Computed values

W₂Mo₂S₅Se₃ in P3m1 by r2SCAN+D3(BJ) → lowest zone-center optical phonon frequency (negative if imaginary) 18.02 cm⁻¹
Al₂NP in R3m by PET-OMAD-S (machine-learned potential) → lowest zone-center optical phonon frequency (negative if imaginary) 164.2 cm⁻¹
MgTaNbO₆ in P4̄2₁m, uniaxial strain ε = -2.4% along [001] by DFT-PBEsol → lowest zone-center optical phonon frequency (negative if imaginary) -44.53 cm⁻¹, relative permittivity εr (electronic contribution, averaged over directions) 5.497, static refractive index n(0) averaged over directions 2.345, refractive index difference ne − no 0.092
K₂BiNbO₆ in Fm3̄m by MACE-MPA-0 (machine-learned potential) → lowest zone-center optical phonon frequency (negative if imaginary) 86.15 cm⁻¹
CdMnSe₂ in P3m1 by DFT-PBE → lowest zone-center optical phonon frequency (negative if imaginary) 41.79 cm⁻¹
Zn2Cd2Se3Te in P3m1 by SevenNet-0 (machine-learned potential) → lowest zone-center optical phonon frequency (negative if imaginary) 27.95 cm⁻¹
TaSbS₅ in I4mm by SevenNet-l3i5 (machine-learned potential) → lowest zone-center optical phonon frequency (negative if imaginary) -75.70 cm⁻¹
InGaSb₂N₄ in P3m1 by PET-OMAD-S (machine-learned potential) → lowest zone-center optical phonon frequency (negative if imaginary) 25.47 cm⁻¹
cubic perovskite PbMoO₃ in Pm3̄m by DFT-PBE → lowest zone-center optical phonon frequency (negative if imaginary) 65.57 cm⁻¹
Na₃Cl₂Br in Immm by DFT-PBE → lowest zone-center optical phonon frequency (negative if imaginary) 79.00 cm⁻¹, relative permittivity εr (electronic contribution, averaged over directions) 2.603
half-Heusler LaPtBi by DFT-PBE → lowest zone-center optical phonon frequency (negative if imaginary) 80.41 cm⁻¹
Co₄GeSi₃ in R3 by SevenNet-l3i5 (machine-learned potential) → lowest zone-center optical phonon frequency (negative if imaginary) 155.1 cm⁻¹